Relaxed structures from a DFT study of these cases:
- a parallel bilayer of WSi2N4 in AbBcBbA BcCaCcB stacking; at -2% biaxial strain, sites lettered from the bottom, anions in capitals
- a parallel bilayer of WSi2N4 midway between AbBcBbA BcCaCcB and AbBcBbA CaAbAaC stacking; at -2% biaxial strain, sites lettered from the bottom, anions in capitals
- a parallel bilayer of WSi2N4 in AbBcBbA AbBcBbA stacking; at -2% biaxial strain, sites lettered from the bottom, anions in capitals
- a parallel bilayer of WSi2N4 sliding from AbBcBbA BcCaCcB to AbBcBbA CaAbAaC stacking; at -2% biaxial strain, sites lettered from the bottom, anions in capitals
- a parallel bilayer of WSi2N4 with its upper layer shifted 1/6 of the cell's long diagonal from AbBcBbA AbBcBbA stacking; at -2% biaxial strain, sites lettered from the bottom, anions in capitals
- a parallel bilayer of WSi2N4 with its upper layer shifted 5/12 of the cell's long diagonal from AbBcBbA AbBcBbA stacking; at -2% biaxial strain, sites lettered from the bottom, anions in capitals

They can include metastable forms, forms that only their symmetry keeps from distorting, and reference structures, such as a clean host or a free molecule. Many lattices were held, and may come from another functional.

A free-standing sheet (8 N, 4 Si and 2 W atoms), relaxed in r2SCAN+rVV10:
14
Lattice="2.4571 -1.4186 0 2.4571 1.4186 0 0 0 32" pbc="T T F"
N 0 0 7.237
Si 1.638 0 7.754
N 1.638 0 9.484
W 3.276 0 10.758
N 1.638 0 12.031
Si 1.638 0 13.761
N 0 0 14.277
N 0 0 17.723
Si 1.638 0 18.239
N 1.638 0 19.969
W 3.276 0 21.242
N 1.638 0 22.516
Si 1.638 0 24.246
N 0 0 24.763

A free-standing sheet (8 N, 4 Si and 2 W atoms), relaxed in r2SCAN+rVV10 with the layers' lateral shift held:
14
Lattice="2.4571 -1.4186 0 2.4571 1.4186 0 0 0 32" pbc="T T F"
N 0.008 0 7.343
Si 1.646 0 7.859
N 1.642 0 9.59
W 3.278 0 10.863
N 1.638 0 12.137
Si 1.628 0 13.867
N 4.903 0 14.382
N 0.83 0 17.618
Si 2.467 0 18.133
N 2.457 0 19.863
W 4.093 0 21.137
N 2.454 0 22.41
Si 2.449 0 24.141
N 0.811 0 24.657

A free-standing sheet (8 N, 4 Si and 2 W atoms), relaxed in r2SCAN+rVV10:
14
Lattice="2.4571 -1.4186 0 2.4571 1.4186 0 0 0 32" pbc="T T F"
N 0 0 7.463
Si 1.638 0 7.98
N 1.638 0 9.71
W 3.276 0 10.984
N 1.638 0 12.257
Si 1.638 0 13.987
N 0 0 14.501
N 1.638 0 17.498
Si 3.276 0 18.013
N 3.276 0 19.743
W 0 0 21.016
N 3.276 0 22.29
Si 3.276 0 24.02
N 1.638 0 24.537

A free-standing sheet (8 N, 4 Si and 2 W atoms), relaxed in r2SCAN+rVV10 with the layers' lateral shift held:
14
Lattice="2.4571 -1.4186 0 2.4571 1.4186 0 0 0 32" pbc="T T F"
N 4.911 0 7.445
Si 1.635 0 7.961
N 1.637 0 9.691
W 3.275 0 10.965
N 1.638 0 12.239
Si 1.642 0 13.969
N 0.005 0 14.483
N 2.044 0 17.517
Si 3.682 0 18.032
N 3.686 0 19.761
W 0.41 0 21.035
N 3.687 0 22.309
Si 3.688 0 24.039
N 2.05 0 24.555

A free-standing sheet (8 N, 4 Si and 2 W atoms), relaxed in r2SCAN+rVV10 with the layers' lateral shift held:
14
Lattice="2.4571 -1.4186 0 2.4571 1.4186 0 0 0 32" pbc="T T F"
N 0 0 7.426
Si 1.638 0 7.942
N 1.638 0 9.672
W 3.276 0 10.946
N 1.638 0 12.22
Si 1.639 0 13.95
N 0 0 14.464
N 2.458 0 17.536
Si 4.096 0 18.05
N 4.095 0 19.78
W 0.819 0 21.054
N 4.095 0 22.328
Si 4.095 0 24.058
N 2.457 0 24.574

A free-standing sheet (4 N, 2 Si and 1 W atoms), relaxed in r2SCAN+rVV10:
7
Lattice="2.4571 -1.4186 0 2.4571 1.4186 0 0 0 32" pbc="T T F"
N 0 0 12.479
Si 1.638 0 12.996
N 1.638 0 14.726
W 3.276 0 16
N 1.638 0 17.274
Si 1.638 0 19.004
N 0 0 19.521

A free-standing sheet (4 N, 2 Si and 1 W atoms), relaxed in r2SCAN+rVV10:
7
Lattice="2.4399 -1.4186 0 2.4399 1.4186 0 0 0 21" pbc="T T F"
N 4.875 0 6.972
Si 1.625 0 7.493
N 1.63 0 9.223
W 3.259 0 10.5
N 1.63 0 11.777
Si 1.625 0 13.507
N 4.875 0 14.028

A free-standing sheet (4 N, 2 Si and 1 W atoms), relaxed in r2SCAN+rVV10:
7
Lattice="2.4743 -1.4186 0 2.4743 1.4186 0 0 0 21" pbc="T T F"
N 0.005 0 6.987
Si 1.651 0 7.498
N 1.646 0 9.229
W 3.294 0 10.5
N 1.646 0 11.771
Si 1.651 0 13.502
N 0.005 0 14.013

A free-standing sheet (8 N, 4 Si and 2 W atoms), relaxed in rev-vdW-DF2:
14
Lattice="2.4688 -1.4254 0 2.4688 1.4254 0 0 0 32" pbc="T T F"
N 0 0 7.202
Si 1.646 0 7.726
N 1.646 0 9.467
W 3.292 0 10.742
N 1.646 0 12.017
Si 1.646 0 13.757
N 0 0 14.281
N 0 0 17.719
Si 1.646 0 18.243
N 1.646 0 19.983
W 3.292 0 21.258
N 1.646 0 22.533
Si 1.646 0 24.274
N 0 0 24.798

A free-standing sheet (8 N, 4 Si and 2 W atoms), relaxed in rev-vdW-DF2 with the layers' lateral shift held:
14
Lattice="2.4688 -1.4254 0 2.4688 1.4254 0 0 0 32" pbc="T T F"
N 0.008 0 7.304
Si 1.654 0 7.828
N 1.649 0 9.569
W 3.294 0 10.844
N 1.646 0 12.119
Si 1.636 0 13.859
N 4.926 0 14.383
N 0.834 0 17.617
Si 2.478 0 18.141
N 2.469 0 19.882
W 4.113 0 21.156
N 2.466 0 22.431
Si 2.461 0 24.172
N 0.815 0 24.696

A free-standing sheet (8 N, 4 Si and 2 W atoms), relaxed in rev-vdW-DF2:
14
Lattice="2.4688 -1.4254 0 2.4688 1.4254 0 0 0 32" pbc="T T F"
N 0 0 7.422
Si 1.646 0 7.946
N 1.646 0 9.687
W 3.292 0 10.962
N 1.646 0 12.237
Si 1.646 0 13.977
N 0 0 14.5
N 1.646 0 17.499
Si 3.292 0 18.023
N 3.292 0 19.763
W 0 0 21.038
N 3.292 0 22.313
Si 3.292 0 24.054
N 1.646 0 24.578

A free-standing sheet (8 N, 4 Si and 2 W atoms), relaxed in rev-vdW-DF2 with the layers' lateral shift held:
14
Lattice="2.4688 -1.4254 0 2.4688 1.4254 0 0 0 32" pbc="T T F"
N 4.934 0 7.403
Si 1.643 0 7.927
N 1.644 0 9.668
W 3.291 0 10.943
N 1.646 0 12.217
Si 1.65 0 13.958
N 0.004 0 14.481
N 2.054 0 17.519
Si 3.7 0 18.042
N 3.703 0 19.783
W 0.412 0 21.058
N 3.704 0 22.332
Si 3.706 0 24.073
N 2.06 0 24.597

A free-standing sheet (8 N, 4 Si and 2 W atoms), relaxed in rev-vdW-DF2 with the layers' lateral shift held:
14
Lattice="2.4688 -1.4254 0 2.4688 1.4254 0 0 0 32" pbc="T T F"
N 0 0 7.385
Si 1.646 0 7.909
N 1.646 0 9.65
W 3.291 0 10.925
N 1.646 0 12.2
Si 1.647 0 13.94
N 0 0 14.463
N 2.469 0 17.537
Si 4.115 0 18.06
N 4.114 0 19.8
W 0.823 0 21.075
N 4.114 0 22.35
Si 4.114 0 24.091
N 2.469 0 24.615

A free-standing sheet (4 N, 2 Si and 1 W atoms), relaxed in rev-vdW-DF2:
7
Lattice="2.4688 -1.4254 0 2.4688 1.4254 0 0 0 32" pbc="T T F"
N 0 0 12.461
Si 1.646 0 12.985
N 1.646 0 14.725
W 3.292 0 16
N 1.646 0 17.275
Si 1.646 0 19.015
N 0 0 19.539

A free-standing sheet (4 N, 2 Si and 1 W atoms), relaxed in rev-vdW-DF2:
7
Lattice="2.4515 -1.4254 0 2.4515 1.4254 0 0 0 21" pbc="T T F"
N 4.898 0 6.953
Si 1.633 0 7.482
N 1.638 0 9.222
W 3.274 0 10.5
N 1.638 0 11.778
Si 1.633 0 13.518
N 4.898 0 14.047

A free-standing sheet (4 N, 2 Si and 1 W atoms), relaxed in rev-vdW-DF2:
7
Lattice="2.4861 -1.4254 0 2.4861 1.4254 0 0 0 21" pbc="T T F"
N 0.005 0 6.968
Si 1.659 0 7.487
N 1.654 0 9.229
W 3.309 0 10.5
N 1.654 0 11.771
Si 1.659 0 13.513
N 0.005 0 14.032

A free-standing sheet (8 N, 4 Si and 2 W atoms), relaxed in optB86b-vdW:
14
Lattice="2.4684 -1.4251 0 2.4684 1.4251 0 0 0 32" pbc="T T F"
N 0 0 7.202
Si 1.646 0 7.729
N 1.646 0 9.47
W 3.291 0 10.745
N 1.646 0 12.02
Si 1.646 0 13.761
N 0 0 14.288
N 0 0 17.712
Si 1.646 0 18.239
N 1.646 0 19.98
W 3.291 0 21.255
N 1.646 0 22.53
Si 1.646 0 24.271
N 0 0 24.798

A free-standing sheet (8 N, 4 Si and 2 W atoms), relaxed in optB86b-vdW with the layers' lateral shift held:
14
Lattice="2.4684 -1.4251 0 2.4684 1.4251 0 0 0 32" pbc="T T F"
N 0.008 0 7.302
Si 1.654 0 7.829
N 1.649 0 9.57
W 3.293 0 10.845
N 1.646 0 12.12
Si 1.635 0 13.861
N 4.925 0 14.388
N 0.834 0 17.612
Si 2.478 0 18.139
N 2.468 0 19.88
W 4.112 0 21.155
N 2.465 0 22.43
Si 2.461 0 24.171
N 0.815 0 24.698

A free-standing sheet (8 N, 4 Si and 2 W atoms), relaxed in optB86b-vdW:
14
Lattice="2.4684 -1.4251 0 2.4684 1.4251 0 0 0 32" pbc="T T F"
N 0 0 7.419
Si 1.646 0 7.945
N 1.646 0 9.687
W 3.291 0 10.962
N 1.646 0 12.237
Si 1.646 0 13.978
N 0 0 14.503
N 1.646 0 17.496
Si 3.291 0 18.023
N 3.291 0 19.763
W 0 0 21.038
N 3.291 0 22.314
Si 3.291 0 24.055
N 1.646 0 24.581

A free-standing sheet (8 N, 4 Si and 2 W atoms), relaxed in optB86b-vdW with the layers' lateral shift held:
14
Lattice="2.4684 -1.4251 0 2.4684 1.4251 0 0 0 32" pbc="T T F"
N 4.934 0 7.399
Si 1.642 0 7.925
N 1.644 0 9.666
W 3.29 0 10.942
N 1.645 0 12.217
Si 1.65 0 13.958
N 0.005 0 14.484
N 2.053 0 17.516
Si 3.699 0 18.042
N 3.702 0 19.783
W 0.412 0 21.058
N 3.704 0 22.334
Si 3.705 0 24.075
N 2.06 0 24.601

A free-standing sheet (8 N, 4 Si and 2 W atoms), relaxed in optB86b-vdW with the layers' lateral shift held:
14
Lattice="2.4684 -1.4251 0 2.4684 1.4251 0 0 0 32" pbc="T T F"
N 0 0 7.382
Si 1.645 0 7.908
N 1.645 0 9.65
W 3.291 0 10.925
N 1.645 0 12.2
Si 1.646 0 13.941
N 0 0 14.467
N 2.469 0 17.533
Si 4.115 0 18.059
N 4.114 0 19.8
W 0.823 0 21.075
N 4.114 0 22.35
Si 4.114 0 24.092
N 2.468 0 24.618

A free-standing sheet (4 N, 2 Si and 1 W atoms), relaxed in optB86b-vdW:
7
Lattice="2.4684 -1.4251 0 2.4684 1.4251 0 0 0 32" pbc="T T F"
N 0 0 12.457
Si 1.646 0 12.984
N 1.646 0 14.725
W 3.291 0 16
N 1.646 0 17.275
Si 1.646 0 19.016
N 0 0 19.543

A free-standing sheet (4 N, 2 Si and 1 W atoms), relaxed in optB86b-vdW:
7
Lattice="2.4511 -1.4251 0 2.4511 1.4251 0 0 0 21" pbc="T T F"
N 4.897 0 6.95
Si 1.633 0 7.481
N 1.638 0 9.222
W 3.274 0 10.5
N 1.638 0 11.778
Si 1.633 0 13.519
N 4.897 0 14.05

A free-standing sheet (4 N, 2 Si and 1 W atoms), relaxed in optB86b-vdW:
7
Lattice="2.4856 -1.4251 0 2.4856 1.4251 0 0 0 21" pbc="T T F"
N 0.005 0 6.965
Si 1.658 0 7.486
N 1.654 0 9.228
W 3.309 0 10.5
N 1.654 0 11.772
Si 1.658 0 13.514
N 0.005 0 14.035

A free-standing sheet (8 N, 4 Si and 2 W atoms), relaxed in LDA:
14
Lattice="2.4485 -1.4136 0 2.4485 1.4136 0 0 0 32" pbc="T T F"
N 0 0 7.192
Si 1.632 0 7.71
N 1.632 0 9.439
W 3.265 0 10.7
N 1.632 0 11.962
Si 1.632 0 13.69
N 0 0 14.208
N 0 0 17.792
Si 1.632 0 18.31
N 1.632 0 20.038
W 3.265 0 21.3
N 1.632 0 22.561
Si 1.632 0 24.29
N 0 0 24.808

A free-standing sheet (8 N, 4 Si and 2 W atoms), relaxed in LDA with the layers' lateral shift held:
14
Lattice="2.4485 -1.4136 0 2.4485 1.4136 0 0 0 32" pbc="T T F"
N 0.005 0 7.326
Si 1.638 0 7.845
N 1.635 0 9.573
W 3.266 0 10.834
N 1.633 0 12.096
Si 1.625 0 13.824
N 4.889 0 14.342
N 0.823 0 17.658
Si 2.455 0 18.176
N 2.448 0 19.904
W 4.08 0 21.166
N 2.446 0 22.427
Si 2.443 0 24.155
N 0.811 0 24.674

A free-standing sheet (8 N, 4 Si and 2 W atoms), relaxed in LDA:
14
Lattice="2.4485 -1.4136 0 2.4485 1.4136 0 0 0 32" pbc="T T F"
N 0 0 7.478
Si 1.632 0 7.996
N 1.632 0 9.725
W 3.265 0 10.986
N 1.632 0 12.248
Si 1.632 0 13.976
N 0 0 14.493
N 1.632 0 17.507
Si 3.265 0 18.024
N 3.265 0 19.753
W 0 0 21.014
N 3.265 0 22.275
Si 3.265 0 24.004
N 1.632 0 24.522

A free-standing sheet (8 N, 4 Si and 2 W atoms), relaxed in LDA with the layers' lateral shift held:
14
Lattice="2.4485 -1.4136 0 2.4485 1.4136 0 0 0 32" pbc="T T F"
N 4.894 0 7.454
Si 1.63 0 7.972
N 1.631 0 9.7
W 3.264 0 10.961
N 1.632 0 12.223
Si 1.636 0 13.951
N 0.004 0 14.468
N 2.037 0 17.531
Si 3.67 0 18.049
N 3.673 0 19.777
W 0.409 0 21.039
N 3.674 0 22.3
Si 3.675 0 24.028
N 2.043 0 24.546

A free-standing sheet (8 N, 4 Si and 2 W atoms), relaxed in LDA with the layers' lateral shift held:
14
Lattice="2.4485 -1.4136 0 2.4485 1.4136 0 0 0 32" pbc="T T F"
N 0 0 7.431
Si 1.632 0 7.95
N 1.632 0 9.678
W 3.264 0 10.939
N 1.632 0 12.201
Si 1.633 0 13.929
N 0 0 14.447
N 2.449 0 17.553
Si 4.081 0 18.071
N 4.081 0 19.799
W 0.816 0 21.061
N 4.081 0 22.322
Si 4.081 0 24.05
N 2.448 0 24.569

A free-standing sheet (4 N, 2 Si and 1 W atoms), relaxed in LDA:
7
Lattice="2.4485 -1.4136 0 2.4485 1.4136 0 0 0 32" pbc="T T F"
N 0 0 12.492
Si 1.632 0 13.01
N 1.632 0 14.739
W 3.265 0 16
N 1.632 0 17.261
Si 1.632 0 18.99
N 0 0 19.508

A free-standing sheet (4 N, 2 Si and 1 W atoms), relaxed in LDA:
7
Lattice="2.4313 -1.4136 0 2.4313 1.4136 0 0 0 21" pbc="T T F"
N 4.857 0 6.984
Si 1.62 0 7.507
N 1.625 0 9.235
W 3.248 0 10.5
N 1.625 0 11.765
Si 1.62 0 13.493
N 4.857 0 14.016

A free-standing sheet (4 N, 2 Si and 1 W atoms), relaxed in LDA:
7
Lattice="2.4656 -1.4136 0 2.4656 1.4136 0 0 0 21" pbc="T T F"
N 0.005 0 7
Si 1.645 0 7.513
N 1.64 0 9.242
W 3.282 0 10.5
N 1.64 0 11.758
Si 1.645 0 13.487
N 0.005 0 14

A free-standing sheet (8 N, 4 Si and 2 W atoms), relaxed in r2SCAN+rVV10 with the layers' lateral shift held:
14
Lattice="2.4571 -1.4186 0 2.4571 1.4186 0 0 0 32" pbc="T T F"
N 2.457 1.41 7.406
Si 1.638 -0.008 7.922
N 1.638 -0.003 9.652
W 3.276 -0.002 10.926
N 1.638 -0.001 12.199
Si 1.639 0.011 13.929
N 2.458 -1.406 14.444
N 2.458 0.342 17.556
Si 4.096 0.344 18.071
N 4.095 0.355 19.801
W 0.819 0.357 21.074
N 4.095 0.358 22.348
Si 4.095 0.363 24.078
N 2.457 0.363 24.594
